Computed values

| compound | case | method | remark | result |
|---|---|---|---|---|
| Sb-for-S substitution in a freestanding monolayer of GaS | - | r2SCAN+rVV10 | not checked against measurements | E_f (q = 0) vs. solid Sb and α-S 2.89 eV |
| the reaction SiH3Cl* → SiH3* + Cl* on Si-terminated TaSi2(10-12) precovered with 7.9 CH3O per nm² | 1.53 nm² cell | RPBE//rev-vdW-DF2 | the surface itself rearranges; an adsorbed state may be short-lived; it may split as it lands; the layer has a lower arrangement that the search missed; the search may have missed a lower arrangement of the layer; may include a further rebuilding of the surface; no saddle, and the path may rise further; the reactant is unbound in this method, so this means little | forward barrier on the proposed reaction coordinate, measured from the adsorbed reactant 0.38 eV |
| reaction Ru(dmpd)2(g) + 11 O2(g) → Ru(s) + 8 CO2(g) + 6 CO(g) + 11 H2(g) | dmpd: 2,4-dimethylpentadienyl | r2SCAN+rVV10//rev-vdW-DF2 | this method missed its lab check, putting depositions too far uphill | electronic reaction energy ΔEr -33.25 eV; Gibbs reaction energy at 200 °C, all gases at 1 bar each -43.50 eV; Gibbs reaction energy at 300 °C, all gases at 1 bar each -45.20 eV; Gibbs reaction energy at 400 °C, all gases at 1 bar each -46.93 eV |
| interstitial H in amorphous Al-Sn-Zn oxide (Al:Sn:Zn = 1:2:4) | charge -1, with H bonded to Zn at 1.63 Å, Zn at 1.78 Å, and 2.33 Å from the nearest O | r2SCAN | a learned potential made the glass; this method's wavenumbers just missed their lab check | ω_max of H (harmonic) 1579 cm^-1; Bader charge on H -0.43 e |
| germanium (100) surface (2×1) whose dimers each carry one hydrogen atom and one SH group, with all the groups on the same side of the row | adsorbed product of the step S-H* + WF6 → S-WF5* + HF, at a coverage of 0.78/nm² | r2SCAN on r2SCAN+rVV10 geometries | the product may have lower forms | ΔVL on adsorption with respect to the adsorbate-free substrate 0.44 eV |
| RuCp2 adsorbed on AlN(0001), with three F for every four top Al atoms | associative (non-dissociative) adsorption at 1.00 nm⁻² | rev-vdW-DF2//r2SCAN+rVV10 | not checked against measurements; the slab has an unscreened polarization field; a bond of the surface opens | E_ads (negative for stable adsorption) -1.51 eV |
| SiCH3(ads) + H(ads) → CH4(ads) + Si(ads) on Si-terminated HfSi(210) (axes b < c < a) | - | rev-vdW-DF2 | not checked against measurements | reaction energy E_rxn, non-interacting separate adsorbates -0.37 eV |
| V_O + 2H defect close to the a-SiO2/1L-MoS2 interface | 1.8 Å from interface 1 on the amorphous SiO2 side | HSE06+D3(BJ) | one site in one model; one charge is only metastable; the passivant doesn't stay bonded at the defect; this method missed its lab check | ε(+2/0) − E_VBM (monolayer MoS2) -0.97 eV |